{"formula": "InSb0.3125P0.6875–GaSb heterointerface (substrate: GaSb(001))", "xc": "HSE06 + SOC", "hole barrier from the first layer into the second [eV]": -0.420, "calculated second layer's gap [eV]": 0.589}
{"formula": "MoP–Ge(001) interface", "xc": "DFT (r2SCAN)", "interface energy [J/m²]": 1.23}